Computed values

LDA on r2SCAN+rVV10 geometries run on isolated slab with 6 metal-atom layers built from bulk ferroelectric Pca21 HfO₂ in the (001) orientation, [001] polar axis, two-sided HF adsorption, 2 per side per 26 Å² cell, sides defined by the as-cut polarization (remark: not checked against measurements; the film left that phase as it relaxed, and what it became depends on the search) finished: surface excess energy per unit area relative to the parent crystal and gaseous HF at 0 K, averaged over both sides = -1.280 J m⁻², excess energy over the bulk monoclinic (P21/c) polymorph and free HF molecules at 0 K = -300.4 meV per cation
LDA on r2SCAN+rVV10 geometries run on isolated slab with 4 metal-atom layers built from bulk ferroelectric Pca21 ZrO₂ in the (001) orientation, [001] polar axis, two-sided H₂O adsorption, 2 per side per 27 Å² cell, sides defined by the as-cut polarization (remark: not checked against measurements; the film left that phase as it relaxed, and what it became depends on the search) finished: surface excess energy per unit area relative to the parent crystal and gaseous H₂O at 0 K, averaged over both sides = -0.563 J m⁻², excess energy over the bulk monoclinic (P21/c) polymorph and free H₂O molecules at 0 K = -194.4 meV per cation
PBEsol on r2SCAN+rVV10 geometries run on t-Hf₀.₅Zr₀.₅O₂ (110) slab in vacuum (P42/nmc, 4 cation layers), 3.6 × 3.6 × 5.2 Å cell setting, Hf/Zr ordered in alternate layers, 2 O removed per 26 Å² of each surface and 2 F added per atom removed (remark: not checked against measurements; the film left that phase as it relaxed, and what it became depends on the search) finished: slab excess energy over the bulk crystal and isolated HF and H₂O at 0 K, divided by the combined area of both faces = -1.465 J m⁻², relative energy (references: monoclinic P21/c bulk, free HF and free H₂O, 0 K) = -492.7 meV per cation, unsigned vacuum potential jump ΔV_vac between opposite faces = 0.00 eV